DFT results

[r2SCAN+rVV10] Sn₂In₂Te₅ [#164]: volume = 31.6 Å³ per atom
[DFT (r2SCAN)] Pb₂HfSnO₆ [#44]: formation energy = -2.09 eV per atom
[AM05] ScAlN₂ [#166], [11̄00], [112̄0] shear strain component = +6.75%: calculated band gap = 0.46 eV
[WC] Mg₃Y₄Al [#123]: calculated band gap = 0.00 eV
[hybrid DFT (HSE06)] GaGeSb2 [R-3m]: formation energy = 0.13 eV per atom
[PBEsol+SOC] L12 TaRh3 [Pm-3m], -3.6% uniaxial strain along [110]: calculated band gap = 0.00 eV
[DFT (r2SCAN)] MgIn₄As₄Se [#160]: calculated band gap = 0.22 eV
[DFT (r2SCAN)] Y3Lu5O4 [C2]: density of states within about 0.4 eV of the Fermi level = 0.529 states/eV per atom
[MEAM (force field)] Mn₅Fe₃ [#155]: elastic Debye temperature = 423.0 K
[DFT-PBEsol] TiTaPd₂Si₂ [#38]: calculated band gap = 0.00 eV
[DFT (r2SCAN)] Zn4As2IBr [I-4], +1.6% biaxial strain in the (100) plane: calculated band gap = 1.67 eV
[DFT (r2SCAN)] Mg₂Cd₂Se₂TeS [#1]: lattice constant a = 6.087 Å, lattice constant b = 6.090 Å, lattice constant c = 7.431 Å, density = 4.358 g/cm³, mean distance to the nearest neighbour = 2.562 Å
[SevenNet-0 (machine-learned potential)] Zr3CN [R32]: volume = 15.3 Å³ per atom
[DFT (r2SCAN)] Ba₂PtSi [#160]: density of states within about 0.2 eV of the Fermi level = 0.706 states/eV per atom, mean Fermi velocity = 2.903 10⁵ m/s, Drude plasma energy (mean over directions) = 2.574 eV, Drude plasma energy (in the basal plane) = 2.967 eV, Drude plasma energy (along c) = 1.507 eV, resistivity times mean free path, ρλ (along c) = 77.48 10⁻¹⁶ Ω m²
[DFT (LDA)] PdPt₂TeS₄Se [#1]: density of states within about 0.2 eV of the Fermi level = 0.286 states/eV per atom
[DFT (r2SCAN)] Co₂RhNi₃Mg₆ [#71]: lowest optical phonon at the zone centre (negative if imaginary) = 83.96 cm⁻¹